Computed values

Within rVV10, trigonal ReNb2ZrS8 (space group P3m1) (+1.6% biaxial strain in the (0001) plane) is found to have an average volume per atom of 20.9 Å³/atom.
CaCo3B (space group Pm-3m) was studied in r2SCAN+rVV10, where its N(E) within ~0.2 eV of E_F equals 0.482 states/eV per atom, its spin polarisation near the Fermi level equals -12.42 % and its highest spin moment of any atom equals 1.553 Bohr magnetons.
Sr3Ti2ZrO9 (space group P-3m1) was studied in CAM-B3LYP, where its K_0 equals 186 GPa.
Within HSE03, hexagonal CdBaCO3F2 (space group P63/m) (on the lattice of BaZnCO3F2) is found to have a calculated min. direct gap of 5.392 eV.
MgZrIrCo (space group F-43m) was studied in GGA-PBEsol (remark: without LO-TO splitting), where its maximum zone-center phonon frequency (no LO-TO splitting) equals 316 cm-1.
Within LAK, trigonal Al3AgLi2Te6 (space group P31m) is found to have a conduction-band effective mass of 0.33 m_0.
Within AM05, tetragonal Al3Co2Mn (space group P4/mmm) is found to have a net spin moment of 0.30 μB per atom.
Within HSE06+D3(BJ), monoclinic TeOSe (space group P21/m) is found to have an average volume per atom of 19.0 Å³/atom.
trigonal Sn2TiS3Se3 (space group P3m1) (on the lattice of ZrSn2S3Se3) was studied in rev-vdW-DF2, where its calculated min. direct gap equals 0.410 eV.
Within SevenNet-0 (machine-learned potential), monoclinic Na2KGd3S6 (space group C2/m) is found to have a Hill-averaged shear modulus G_H of 22.92 GPa, an E_VRH of 58.48 GPa, a Poisson's ratio ν_H in the Hill approximation of 0.276, a longitudinal wave velocity of the polycrystalline aggregate of 4.213 km s⁻¹, a polycrystalline transverse sound velocity of 2.345 km s⁻¹ and a θ_D from the mean sound velocity of 266.4 K.
Within r²SCAN, CsRbKIrBr6 (space group F-43m) is found to have an average volume per atom of 34.8 Å³/atom.
Within GGA-PBEsol, trigonal Mg2SrH6 (space group P-31m) is found to have an E_f of -0.32 eV/atom.
monoclinic Sn2Pb4SeSTe4 (space group Cm) was studied in r²SCAN (remark: doubtful: the cells may differ in a second way, such as a distortion that only some of them made, so their differences needn't come from the stated change), where its average volume per atom equals 32.3 Å³/atom.
Within HSE, tetragonal ordered Mg0.5Zn0.5S (space group I-42d) is found to have a calculated min. direct gap of 3.891 eV.
Within GGA-PBEsol, tetragonal Au2NaCl3 (space group I4/mmm) is found to have an average volume per atom of 23.2 Å³/atom.
Within HSE, tetragonal AuLaOS (space group P4/nmm) is found to have a calculated band gap of 1.33 eV.
orthorhombic MoW2TaAs4 (space group Pmm2) was studied in HISS, where its calculated band gap equals 0.00 eV.
rhombohedral Tl2MgCaCl6 (space group R-3) was studied in GGA-PBEsol, where its average volume per atom equals 26.3 Å³/atom.
Sc2ZnAl (space group P4/mmm) (+3% biaxial strain in the (110) plane) was studied in PET-OMAD-S (machine-learned potential) (remark: without LO-TO splitting), where its maximum zone-center phonon frequency (no LO-TO splitting) equals 267 cm-1.
monoclinic Tl3Y2LaS3TeSe2 (space group Cm) was studied in r²SCAN, where its m_h* (harmonic average over directions) equals 0.399 m_0, its highest zone-center phonon frequency of the computed cell equals 232.3 cm-1 and its ΔE_mix vs. Cm La3Tl3S3TeSe2 and Cm Y3Tl3S3TeSe2 equals 5.905 meV/atom.
Within r²SCAN, AuGaO2 (space group R-3m) is found to have an E_f of -1.33 eV/atom.
tetragonal In2Ag4La (space group I4/mmm) was studied in PET-MAD-S 1.6 (machine-learned potential), where its elastic modulus C44 equals 20.65 GPa, its Poisson's ratio ν_H in the Hill approximation equals 0.331, its longitudinal wave velocity of the polycrystalline aggregate equals 3.434 km s⁻¹, its polycrystalline transverse sound velocity equals 1.726 km s⁻¹ and its θ_D from the mean sound velocity equals 207.9 K.
rhombohedral AuScSe2 (space group R3m) was studied in HISS, where its calculated band gap equals 1.43 eV.
hexagonal CdTi2 (space group P63/mmc) was studied in WC, where its N(E) within ~0.2 eV of E_F equals 1.278 states/eV per atom, its spin polarisation near the Fermi level equals -24.97 % and its highest spin moment of any atom equals 0.616 Bohr magnetons.
Within GGA-PBEsol, cubic SnAuPdZr (space group F-43m) (on the lattice of ZrPdCuSn) is found to have a lowest zone-center optical phonon frequency (negative if imaginary) of 108.6 cm-1.
ZrReSeTe3 (space group P3m1) was studied in v2-sregTM, where its N(E) within ~0.2 eV of E_F equals 0.607 states/eV per atom.
orthorhombic Al2BiLaO6 (space group Imm2) (-3% uniaxial strain along [100]) was studied in HSE, where its lattice parameter along the a axis equals 5.204 Å, its unit cell dimension b equals 7.609 Å, its lattice constant c equals 5.421 Å, its mass density equals 7.702 g/cm³, its average nearest-neighbor distance ⟨d_NN⟩ equals 1.972 Å and its shortest Bi nearest-neighbour distance equals 2.350 Å.
tetragonal Mg4KSb3 (space group P4/mmm) was studied in r²SCAN, where its E_f equals -0.59 eV/atom.
Within GGA-PBEsol, trigonal Mg2SrP2 (space group P-3m1) (+2.4% uniaxial strain along [0001]) is found to have an average volume per atom of 23.1 Å³/atom.
Within HISS, trigonal NaKSbH (space group P3m1) is found to have a calculated min. direct gap of 2.115 eV, a m_h* (harmonic average over directions) of 0.660 m_0, a Hill-averaged shear modulus G_H of 6.58 GPa, an E_VRH of 17.14 GPa, an elastic modulus C11 of 35.79 GPa and an elastic modulus C12 of 14.06 GPa.
Within optB88-vdW, K4CdAs2 (space group R-3m) (at 4 GPa) is found to have a m_h* (harmonic average over directions) of 2.026 m_0.
BaC2N2Se2 (space group C2/c) was studied in GGA-PBEsol, where its average high-frequency dielectric constant equals 3.756 and its direction-averaged n(0) equals 1.938.